Simulation summary

orthorhombic Cu$_{3}$Sr$_{5}$ (space group Fmmm), substitutional silver impurity at the copper site (site 3 of 3), on 1 of 12 sublattice sites; DFT-HSE06; density of states N(E) averaged over approximately E$_{F}$ ± 0.4 eV: 0.586 states/eV per atom
MnAlSi (space group P4/nmm), (001) surface, 5.7 Å film; MACE-MPA-0 (machine-learned potential); surface energy γ: 1.7 J/m²
rhombohedral ZrNiF$_{6}$ (space group R$\bar{3}$); HLE16; max. atomic spin moment m$_{s}$: 1.693 μ_B
orthorhombic Cu$_{3}$Ca$_{2}$O$_{5}$ (space group Cmmm), substitutional barium impurity at the calcium site, on 1 of 8 sublattice sites; PET-OMat-S (machine-learned potential); substitution energy: 1.1 eV
triclinic Cd$_{3}$K$_{3}$OCl$_{8}$ (space group P1), middle dopant–dopant configuration; DFT-PBEsol; total magnetic moment per cell: 2 μ_B; max. atomic spin moment m$_{s}$: 0.780 μ_B
hexagonal CuF$_{3}$ (copper trifluoride) (space group P6$_{3}$22), neutral interstitial oxygen atom, 24-atom supercell; MVS (remark: doubtful: the moment doesn't fit the electron count, so bands are partly filled on this k-mesh); total magnetic moment per cell: 0.551 μ_B; max. atomic spin moment m$_{s}$: 0.112 μ_B
hexagonal AuScSi (space group P$\bar{6}$m2), (11$\bar{2}$0)-oriented surface, thickness t = 8.4 Å; DFT-PBEsol; work function: 4.4 eV
monoclinic Sn$_{2}$Au$_{3}$Pd$_{2}$ (space group C2/m); DFT-r2SCAN (remark: doubtful: it includes the strain energy of another functional's geometry); enthalpy of formation: -0.2 eV per atom